Calculated properties

compound	symmetry	theory	result
Ag5Pd2F12	#2	r2SCAN	average Bader volume of Ag 18.1 Å^3; average Bader volume of Pd 12.6 Å^3; average Bader volume of F 13.6 Å^3
Dy3NSe3	#62	r2SCAN	average Bader volume of Dy 16.2 Å^3; average Bader volume of N 15.9 Å^3; average Bader volume of Se 32.4 Å^3
SrZrTe4	Cmcm	r²SCAN+rVV10	average Bader volume of Sr 21.1 Å^3; average Bader volume of Zr 15.0 Å^3; average Bader volume of Te 40.4 Å^3
NbCu3	#59	r2SCAN	average Bader volume of Nb 13.7 Å^3; average Bader volume of Cu 12.9 Å^3
zavaritskite (bismuth oxyfluoride)	#129	r2SCAN	average Bader volume of Bi 17.5 Å^3; average Bader volume of O 14.0 Å^3; average Bader volume of F 14.1 Å^3
CuHf4S8	F-43m	r2SCAN	average Bader volume of Cu 14.2 Å^3; average Bader volume of Hf 12.3 Å^3; average Bader volume of S 26.5 Å^3
Y3Mg3PtCuAu	#174	r2SCAN	average Bader volume of Y 17.0 Å^3; average Bader volume of Mg 8.4 Å^3; average Bader volume of Pt 39.8 Å^3; average Bader volume of Cu 39.9 Å^3; average Bader volume of Au 39.7 Å^3
LaCoGeSi	#11	r2SCAN	average Bader volume of La 21.1 Å^3; average Bader volume of Co 14.4 Å^3; average Bader volume of Ge 23.0 Å^3; average Bader volume of Si 15.5 Å^3
C6H4MoN6O8Zn2	#121	r²SCAN+rVV10	average Bader volume of Zn 10.2 Å^3; average Bader volume of Mo 11.5 Å^3; average Bader volume of C 9.5 Å^3; average Bader volume of O 17.1 Å^3; average Bader volume of N 11.6 Å^3; average Bader volume of H 6.2 Å^3
CrV2O6	#7	r²SCAN+U	average Bader volume of Cr 7.4 Å^3; average Bader volume of V 6.7 Å^3; average Bader volume of O 11.4 Å^3
Ca2MnAlO6	#14	r²SCAN+U	average Bader volume of Ca 11.1 Å^3; average Bader volume of Mn 6.3 Å^3; average Bader volume of Al 3.0 Å^3; average Bader volume of O 11.9 Å^3
HfTaCo2H6	#38	r2SCAN	average Bader volume of Hf 11.9 Å^3; average Bader volume of Ta 12.4 Å^3; average Bader volume of Co 11.4 Å^3; average Bader volume of H 4.3 Å^3
C13H11CoNO6	#2	r²SCAN+rVV10	average Bader volume of N 12.1 Å^3; average Bader volume of H 4.5 Å^3; average Bader volume of Co 9.9 Å^3; average Bader volume of C 9.2 Å^3; average Bader volume of O 16.5 Å^3
YPd4Au3	#51	r2SCAN	average Bader volume of Y 13.3 Å^3; average Bader volume of Pd 16.8 Å^3; average Bader volume of Au 18.8 Å^3
Na2Sn(BO3)2	R-3	r2SCAN	average Bader volume of Na 8.1 Å^3; average Bader volume of Sn 9.7 Å^3; average Bader volume of B 1.6 Å^3; average Bader volume of O 14.9 Å^3
C12H12Br2N4O3	#4	r²SCAN+rVV10	average Bader volume of C 7.9 Å^3; average Bader volume of H 5.4 Å^3; average Bader volume of O 17.3 Å^3; average Bader volume of N 12.4 Å^3; average Bader volume of Br 36.2 Å^3